We ran GFN1-xTB (tight binding) on In4Ga2ScAlN8 in No. 5 and found that its shear modulus (Hill average) is 33.89 GPa, its Young's modulus (Hill average) is 89.78 GPa, its highest zone-centre vibration of the computed cell is 551.5 cm⁻¹, its Poisson's ratio (Hill average) is 0.325, its longitudinal speed of sound in a polycrystal is 4.667 km/s and its transverse speed of sound in a polycrystal is 2.378 km/s.
We ran PET-OMAD-S (machine-learned potential) on MgZnSe2 in No. 156 and found that its shear modulus (Hill average) is 17.71 GPa, its Young's modulus (Hill average) is 47.81 GPa, its elastic constant C11 is 78.49 GPa, its elastic constant C12 is 43.62 GPa, its elastic constant C13 is 35.54 GPa and its elastic constant C33 is 92.76 GPa.
When In2Ga2AlAs5 in No. 160 is calculated with SevenNet-0 (machine-learned potential), the shear modulus (Hill average) is 21.30 GPa, the Young's modulus (Hill average) is 56.09 GPa, the elastic constant C11 is 82.85 GPa, the elastic constant C12 is 37.56 GPa, the elastic constant C13 is 32.49 GPa and the elastic constant C33 is 87.91 GPa.
We ran PET-OMat-S (machine-learned potential) on TiNbMn4 in No. 186 and found that its shear modulus (Hill average) is 55.73 GPa, its Young's modulus (Hill average) is 151.9 GPa, its elastic constant C11 is 267.7 GPa, its elastic constant C12 is 154.4 GPa, its elastic constant C13 is 138.3 GPa and its elastic constant C33 is 266.8 GPa.
When EuIn2Bi2 in No. 164 is calculated with PET-OMat-S (machine-learned potential), the shear modulus (Hill average) is 5.76 GPa, the Young's modulus (Hill average) is 16.21 GPa, the elastic constant C11 is 48.41 GPa, the elastic constant C12 is 45.55 GPa, the elastic constant C13 is 14.18 GPa and the elastic constant C33 is 33.86 GPa.
When HgZn7Te8 in No. 6 is calculated with PET-OMat-S (machine-learned potential), the shear modulus (Hill average) is 18.02 GPa, the Young's modulus (Hill average) is 47.03 GPa and the Poisson's ratio (Hill average) is 0.305.
When MnFe2Pt2Ni7 in No. 25 is calculated with MACE-MPA-0 (machine-learned potential), the shear modulus (Hill average) is 100.4 GPa, the Young's modulus (Hill average) is 259.2 GPa and the Poisson's ratio (Hill average) is 0.291.
When La2YH6F3 in No. 166 is calculated with DFT (r2SCAN), the shear modulus (Hill average) is 26.49 GPa, the Young's modulus (Hill average) is 69.60 GPa, the highest zone-centre vibration of the computed cell is 1294 cm⁻¹ and the energy of mixing from LaH2F and YH2F in the P6/mmm structure is 6.021 meV/atom.
When TiTaRu2 in No. 123 is calculated with PET-MAD-S 1.6 (machine-learned potential), the shear modulus (Hill average) is 76.98 GPa, the Young's modulus (Hill average) is 199.2 GPa, the elastic constant C11 is 252.1 GPa, the elastic constant C12 is 110.2 GPa, the elastic constant C13 is 121.0 GPa and the elastic constant C33 is 242.1 GPa.
When PdNiSi2 in No. 31 is calculated with PET-OMat-S (machine-learned potential), the shear modulus (Hill average) is 55.54 GPa and the Young's modulus (Hill average) is 148.3 GPa.
We ran SevenNet-l3i5 (machine-learned potential) on Cu3Ni5 in No. 139 and found that its shear modulus (Hill average) is 64.38 GPa, its Young's modulus (Hill average) is 171.6 GPa, its elastic constant C11 is 290.2 GPa, its elastic constant C12 is 76.16 GPa, its elastic constant C13 is 148.4 GPa and its elastic constant C33 is 214.9 GPa.
We ran PBE+D3(BJ) on potassium chloride (KCl) in No. 221 and found that its shear modulus (Hill average) is 12.45 GPa, its Young's modulus (Hill average) is 31.55 GPa, its elastic constant C11 is 54.14 GPa, its elastic constant C12 is 6.82 GPa, its elastic constant C44 is 7.86 GPa and its Poisson's ratio (Hill average) is 0.267. As measured, KCl (Fm-3m) has a shear modulus of 10 GPa and a Poisson's ratio of 0.274 (300 K, isotropic average from elastic constants). As measured, KCl (NaCl structure, Fm-3m) has a Young's modulus of 24.25 GPa (polycrystal, 298 K, Voigt-Reuss-Hill average of single-crystal constants, from single-crystal elastic constants).